| crystal | symmetry | method | result |
|---|---|---|---|
| SrSn3Ti4O12 | Amm2 | r²SCAN | longest distance from Sn to its first shell of neighbours 2.350 Å |
| Ti2TaMo5 | P4/mmm, tetragonal | MACE-MPA-0 (machine-learned potential) | formation energy -0.12 eV per atom |